DFT results

Formula  Space group  System  Theory  Surface formation energy [J/m²]
In4GaAs5  Imm2  (100) surface, 4.3 Å film  SevenNet-0 (machine-learned potential)  0.35